Computed values

Within GGA-PBEsol, the band of the antisymmetric deformation of CH3 bonded to Al (6 modes per cell) at the reacting site after the step O-SiMe3* + [AlMe2(OiPr)]2 → O-Al2Me3(OiPr)2* + SiMe4 (earlier: SiMe3(NMe2) binds at O-H and loses NMe2 as HNMe2) on α-cristobalite SiO2(101) slab bearing 4.9 single silanols (≡Si-OH) per square nanometer of surface (slab model with a cell area of 1.6 nm²) (remark: such values missed their lab check in r2SCAN+rVV10; the product may have lower forms) is found to have a mean harmonic wavenumber weighted by IR intensity of 1385 cm^-1.